Simulation summary

orthorhombic CoGe$_2$Zr$_3$ (Pnma) by r2SCAN meta-GGA → V/N 18 A^3/atom